Within r²SCAN, the (110) face of TiRh₈ (No. 139) (d_slab = 5.7 Å) is found to have an average nearest-neighbor distance of 2.612 angstrom, an extent of the slab's atomic coordinates along the surface normal of 3.622 angstrom and a shortest nearest-neighbor distance of 2.606 angstrom.